GGA-PBEsol predicts that zb-GaN:Ca,Hf with Ca on 8.33% and Hf on 8.33% of cation sites (0 GPa, Ga40Ca4Hf4N48 quasirandom supercell, single configuration) (remark: not checked against measurements) has an energy relative to the wurtzite phase of 26.6 meV per formula unit.
HSE06 on r2SCAN geometries predicts that a Ga atom (bonded to 5 O; 2.07 Å from the defect) at an O vacancy holding two H (charge 0; as two H on metals; the missing O was bonded to 3 Ga; nearest metals Ga at 1.6 Å, Ga at 2.1 Å, Ga at 2.8 Å, Ga at 2.9 Å and Zn at 3.3 Å) in amorphous InGaZnO4 (cooled at 3 K/ps) (remark: such values missed their lab check; a learned potential made the glass; includes a lasting rearrangement of the glass) has a quadrupole coupling C_Q of ⁷¹Ga of 22.3 MHz.
PBEsol on rescaled r2SCAN geometries gives C at an interstitial site in palladium (Pd) [Fm-3m] (C in its ground-state site, adjacent to 6 Pd, carbon reference state: diamond) (remark: the same calculation in r2SCAN missed its lab check on heats of solution; run without spin, though r2SCAN would give the crystal moments) a solution energy (without zero-point energy) of 0.36 eV.
RPBE//rev-vdW-DF2 gives the reaction Al(C2H5)3I* → Al(C2H5)3* + I* on Al/Sc-terminated Al3Sc(111) an activation barrier from the adsorbed reactant of 0.19 eV.
rev-vdW-DF2 gives skutterudite IrP3 [Im-3] a shortest Ir-P distance of 2.360 Å and a shortest P-P distance of 2.255 Å.
r2SCAN+rVV10 predicts that the band of the rock of CH3 bonded to C (mixed with the rock of CH2 bonded to C and N; the 4th highest in wavenumber of 4 such; one mode per cell) at the reacting site after the step Hf(NEtMe)4 → Hf(NEtMe)3* + NEtMe* on adsorbate-free β-Si3N4(0001) surface (1.5 nm² supercell) (remark: the product may have lower forms) has a share of the named motion in the band of 47 %.
HSE06 on r2SCAN geometries predicts that an O atom (bonded to 2 In, 1 Ga and 1 Zn; 3.30 Å from the defect) at interstitial H (charge +1; as a hydroxyl; nearest metals Zn at 2.5 Å, In at 2.7 Å, Zn at 2.7 Å, In at 2.8 Å and Zn at 2.8 Å) in a-In–Ga–Zn–O with cation ratio In:Ga:Zn = 3:1:1 (remark: such values missed their lab check; a learned potential made the glass) has a quadrupole coupling C_Q of ¹⁷O of -1.66 MHz.
PBEsol on r2SCAN+rVV10 geometries predicts that an isolated slab with 6 metal-atom layers built from bulk ferroelectric Pca21 Hf0.5Zr0.5O2 in the (001) orientation (polar axis c, Hf and Zr in alternate planes, with 1 × (O replaced by N on the positive face and O replaced by F on the negative face) per 26 Å² cell) (remark: not checked against measurements; rough, as the bare film leaves this phase) has an energy change from the bare film (per pair of charges put on the faces, taking up HF and NH3 and giving off H2O, negative if favorable) of 1.854 eV.
r²SCAN predicts that an In atom (bonded to 6 O; 3.54 Å from the defect) at an O vacancy holding two H (charge 0; as two H on metals; the missing O was bonded to 2 In, 1 Ga and 1 Zn; nearest metals Zn at 1.9 Å, In at 2.2 Å, Ga at 2.3 Å, In at 2.6 Å and Zn at 3.1 Å) in a-In–Ga–Zn–O with cation ratio In:Ga:Zn = 2:1:2 (remark: not checked against measurements; a learned potential made the glass; includes a lasting rearrangement of the glass; with the core hole its sign may differ) has an initial-state In 1s binding-energy shift (relative to its element's mean in the defect-free film) of -0.27 eV and an initial-state In 1s binding-energy shift (relative to the same atom without the defect) of -0.15 eV.
r2SCAN+rVV10//rev-vdW-DF2 predicts that the reaction Rh(acac)2* → Rh(acac)* + acac* on Al/Rh-terminated RhAl(110) (acac: acetylacetonate) (remark: the same calculation in rev-vdW-DF2 missed its lab check; the barrier may be far too high, as the path may not begin at the reactant's lowest pose) has an activation barrier from the adsorbed reactant of 1.25 eV.
r²SCAN gives the fcc Rh(111)/Rh(111) interface with 7.1 × 10¹⁴ N atoms/cm² between the two sides (listed bottom first, close-packed rows parallel across the junction, the two leads twinned) (remark: an idealized interface) a mean Bader charge of the interlayer's N atoms of -0.79 e and a shortest N-Rh distance of 1.87 Å.
r²SCAN predicts that In-site Au in zinc blende indium(III) phosphide [F-43m] (overall spin moment 2 μB when the defect charge is 0, 1 μB when it is -1) (remark: the spin is unsure) has a mass-weighted displacement ΔQ between the charge states (0/-1) of 2.65 amu^½ Å and a largest displacement of an atom between the charge states (0/-1) of 0.10 Å.
GGA-PBEsol predicts that the fcc Al(111)/Al(111) interface with 8 × 10¹⁴ N atoms/cm² between the two sides (written bottom/top, close-packed rows ∥, the two leads aligned with each other) (remark: the same calculation in r2SCAN missed its lab check; an idealized interface; the parted faces rebuild) has a work of separation (at the weakest cut) of 1.78 J/m².
r2SCAN+rVV10 predicts that hydroxylated α-quartz SiO2(0001) (9.7 geminal silanols/nm²) after adsorption of 1.4 HCl/nm² (surface unit cell of 1.44 nm²) has a number of broken back bonds in the cell of 0.0.
B2GP-PLYP-D3(BJ)//ωB97X-D3(BJ) gives the gas-phase dissociative ionization e⁻ + Ta(OMe)4 → Ta(OMe)3 + OCH3⁺ (rearranged) + 2 e⁻ (remark: not checked against measurements) a thermochemical threshold energy at 0 K of 11.01 eV.
r2SCAN-D4//ωB97X-D3(BJ) predicts that the gas-phase dissociative electron attachment e⁻ + MoF5Cl → MoF5 + Cl⁻ (remark: not checked against measurements) has a thermochemical threshold energy at 0 K of -1.04 eV.
scalar-relativistic PBE0 gives an isolated neutral S–Kr atom pair (head-on approach along the lowest potential curve found, at the stated c.m. energy) (remark: not checked against measurements) a distance of closest approach (at 1000 eV) of 0.524 Å and a distance of closest approach (at 3000 eV) of 0.3469 Å.
HSE06-D3(BJ)//r2SCAN+rVV10 with a ωB97M-V cluster correction gives the reaction Cl* + H* → HCl(g) (recombinative desorption; both atoms leave one Si atom) with both atoms from the first of two neighbouring top atoms that aren't dimerised (SiH-Cl and SiH-H) on otherwise hydrogen-covered germanium (001)-(2×1) surface with a silicon top layer (surface cell area 2.56 nm²) (remark: r2SCAN+rVV10 missed its lab check on barriers) an activation barrier of 2.90 eV and a reverse barrier (from the adsorbed products) of 0.52 eV.
LC-ωPBE-D3(BJ)/SMD//B3LYP-D4 gives the Si–H bond-breaking reaction of Si(GeH3)2(OH)–H, a cluster model for SiGe, with HF2⁻(aq) (with 3 extra explicit water molecules and 1 M etchant, via an associative route) (remark: this method missed its lab check; the change with temperature is unreliable) a log10 of the Eyring rate per bond in s⁻¹ (80 °C, 1 mol/L of etchant) of -0.4.
PBE0-D3(BJ) predicts that the gas-phase reaction Ti(MeCp)(OtBu)3 → Ti(MeCp)(OtBu)2 + OtBu has a Ti-O distance to the leaving ligand in the reactant of 1.822 Å, a total Wiberg-Mayer bond order to the leaving ligand of 0.92, a relaxed force constant of the bond that breaks of 289 N/m, a Bader charge on the leaving ligand in the reactant of -0.59 e and an electronic dissociation energy to unrelaxed fragments of 414 kJ/mol.
r2SCAN+rVV10 gives baddeleyite-type (P21/c) Hf0.75Zr0.25O2 with 6.25% of O sites left empty and no charge compensation of the vacancies (0 GPa, Hf24Zr8O60 quasirandom supercell, single configuration) (remark: not checked against measurements) a computed band gap (counting any defect levels) of 1.05 eV.
r2SCAN with semicore states predicts that an O atom (bonded to 1 In and 2 Ga at 1.84 to 2.21 Å) in non-crystalline In-Ga oxide of metal composition In:Ga = 1:5 (pristine, quenched model 2) (remark: such values missed their lab check; a learned potential made the glass) has a quadrupole coupling C_Q of ¹⁷O of 5.50 MHz.
transition-state theory with Eckart tunneling on ωB97M-V//ωB97X-D3(BJ) gives the gas-phase reaction Si(CH3)3(OCH3) + SiH3OH → Si(CH3)3(OSiH3) + CH3OH (second reactant: a molecular model of a lone silanol, in its smallest model; surface modeled: silica) (remark: not checked against measurements) a log10 of the rate constant in cm³ molecule⁻¹ s⁻¹ (100 °C, high-pressure limit) of -30.0, a log10 of the rate constant in cm³ molecule⁻¹ s⁻¹ (200 °C, high-pressure limit) of -27.0, a log10 of the rate constant in cm³ molecule⁻¹ s⁻¹ (300 °C, high-pressure limit) of -25.0 and a log10 of the rate constant in cm³ molecule⁻¹ s⁻¹ (400 °C, high-pressure limit) of -23.5.
harmonic transition-state theory on rev-vdW-DF2 gives dissociation of adsorbed CHNH into CNH* and H* on Si-terminated Mo3Si(110) (remark: this method missed its lab check on barriers) a log10 of the forward rate constant in s⁻¹ (200 °C) of 3.1, a log10 of the forward rate constant in s⁻¹ (300 °C) of 4.9, a log10 of the forward rate constant in s⁻¹ (400 °C) of 6.2 and a log10 of the backward rate constant in s⁻¹ (300 °C, per site at unit coverages) of 8.3.